Formula & Space group & Case & Functional & Remark & Result & observed \\
\hline
Al$_5$As$_5$GaP & P3m1, trigonal & +1.2% biaxial strain in the (0001) plane & r²SCAN & - & unit-cell edge length a 4.028 Å; c-axis length 19.55 Å; D$_{calc}$ 3.688 g/cm³; average nearest-neighbor distance ⟨d$_{NN}$⟩ 2.450 Å; minimum distance from P to its nearest neighbors 2.385 Å; longest P–neighbour distance in the first coordination sphere 2.436 Å & - \\
AlBGa$_2$Sb$_4$ & P$\bar{4}$2m, tetragonal & - & LDA & doubtful: the gap is so narrow that the bands may be crossed or inverted & calculated smallest direct gap 0.276 eV & - \\
B$_6$MoSc$_2$ & P6/mmm, hexagonal & - & rSCAN & - & DOS near E$_F$ (about ±0.2 eV) 0.152 states/eV per atom & - \\
As$_4$GaIn$_4$P & Imm2, orthorhombic & - & r²SCAN & - & mean atomic volume 27 Å³ per atom & - \\
La6IrO12 & R-3 & +2.4% uniaxial strain along [0001], other dimensions held & r²SCAN & - & lowest ω$_{opt}$(Γ) (< 0 if imaginary) 81.86 1/cm & - \\
Ag$_3$Cl$_5$Fr$_2$ & C2/m, monoclinic & - & PET-MAD-S 1.6 (machine-learned potential) & without LO-TO splitting & highest phonon wavenumber at q = 0 (without LO–TO splitting) 207 1/cm & - \\
AuCuGe$_2$Sc$_2$ & P3m1, trigonal & - & vdW-DF3-opt2 & - & DOS near E$_F$ (about ±0.2 eV) 0.245 states/eV per atom & - \\
Ba$_2$Br$_2$CaClSb & P4/mmm, tetragonal & - & rev-vdW-DF2 & - & mean atomic volume 41 Å³ per atom & - \\
CsCuC2 & P4/mmm & - & r²SCAN & - & D$_{calc}$ 3.242 g/cm³; average nearest-neighbor distance ⟨d$_{NN}$⟩ 1.943 Å; unit-cell edge length a 4.798 Å; c-axis length 4.905 Å; mean bond length between the Cs site and its 8 nearest neighbours 3.450 Å & - \\
NaFeS3 & R-3 & -1% biaxial strain in the (0001) plane & PET-MAD-S 1.6 (machine-learned potential) & doubtful: it relaxed to a cell whose proportions differ from the given one's by over 8%; without LO-TO splitting & highest phonon wavenumber at q = 0 (without LO–TO splitting) 410 1/cm & - \\
Y2Cl2I3Br & P1 & on the lattice of Sc2Cl2I3Br & HSE06+D3(BJ) & - & calculated band gap 3.1 eV & - \\
MgGe2HgTe4 & P2/m & - & PET-OMat-S (machine-learned potential) & - & lowest ω$_{opt}$(Γ) (< 0 if imaginary) 20.22 1/cm & - \\
MgO & P4$_2$/mnm, tetragonal & -1% uniaxial strain along [110] & HSE06+BSE & - & n$_{BSE}$(589 nm) 1.818 & unstrained MgO (Fm-3m): refractive index = 1.715 (at 1529.52 nm, 296.45 K) \\
CdS$_4$Zn$_3$ & P$\bar{4}$3m, cubic & - & WC & doubtful: it includes the strain energy of another functional's geometry & energy relative to the composition-weighted average of ZnS and CdS in their F$\bar{4}$3m forms 14.91 meV/atom & - \\
WRu & Pmma & on the lattice of WPt & HSEsol+SOC & - & DOS near E$_F$ (about ±0.2 eV) 0.889 states/eV per atom; average electron speed at the Fermi level 3.811 10⁵ m/s & - \\
Cd3N2 & R-3c & - & LDA & - & E$_{form}$ 0.4 eV/atom & Cd3N2 (anti-Tl2O3 type, Ia-3): formation enthalpy = 162 kJ/mol \\
Nb$_2$V & Cmmm, orthorhombic & - & PET-MAD-S 1.6 (machine-learned potential) & - & lowest ω$_{opt}$(Γ) (< 0 if imaginary) 109.2 1/cm & - \\
Be$_2$CdS$_5$Zn$_2$ & R3m, rhombohedral & +3% biaxial strain in the (11-20) plane & MACE-MPA-0 (machine-learned potential) & without LO-TO splitting & highest phonon wavenumber at q = 0 (without LO–TO splitting) 545 1/cm & - \\
As$_4$Ba$_3$Cd$_2$Cu$_2$ & P$\bar{3}$m1, trigonal & - & HSE06 & - & C$_{13}$ 27.30 GPa; C$_{33}$ 85.96 GPa; C$_{44}$ 31.48 GPa; Poisson's ratio ν$_H$ in the Hill approximation 0.230; v$_L$ (polycrystal) 3.982 km s⁻¹; polycrystalline shear wave velocity 2.359 km s⁻¹ & - \\
MgMoO$_6$Te & P312, trigonal & - & LDA+U & without LO-TO splitting & highest phonon wavenumber at q = 0 (without LO–TO splitting) 716 1/cm & - \\
BaCoLaSe$_4$ & I4mm, tetragonal & - & r²SCAN & - & lowest ω$_{opt}$(Γ) (< 0 if imaginary) 49.09 1/cm & - \\
Bi$_2$Cs$_2$O$_5$ & P1, triclinic & - & r²SCAN & - & mean atomic volume 23 Å³ per atom & - \\
MoPd$_2$Si$_3$Zr$_3$ & Amm2, orthorhombic & - & PBEsol & - & lowest ω$_{opt}$(Γ) (< 0 if imaginary) 116.1 1/cm & - \\
Co$_2$Ir & P$\bar{6}$m2, hexagonal & on the lattice of Ru2Ir & optB88-vdW & - & DOS near E$_F$ (about ±0.2 eV) 1.351 states/eV per atom; spin polarisation in the vicinity of the Fermi level -27.13 %; largest on-site spin moment 1.905 Bohr magnetons & - \\